{"formula": "dissociation of cyclic CH(SiI2)CHCHCHCH* into (Cp)* + SiI2* on Si-terminated Mo5Si3(110)", "xc": "rev-vdW-DF2", "length of the breaking Si-C bond in the transition state [Å]": 2.62, "modulus of the imaginary harmonic frequency of the transition structure on a rigid slab [cm^-1]": 211, "net charge on the adsorbate at the saddle point (Bader partitioning) [e]": -1.25, "ZPE correction to E_a,fwd [eV]": -0.04}
{"formula": "the reaction Si(CH3)2(CHCH2)* → Si(CH3)(CHCH2)* + CH3* on Al/Cu-terminated η2-CuAl(001) (axes b < c < a)", "xc": "rev-vdW-DF2", "remark": "the saddle has no imaginary mode on a rigid slab; the surface itself rearranges", "length of the breaking Si-C bond in the transition state [Å]": 3.54, "net charge on the adsorbate at the saddle point (Bader partitioning) [e]": -2.23, "ZPE correction to E_a,fwd [eV]": -0.07}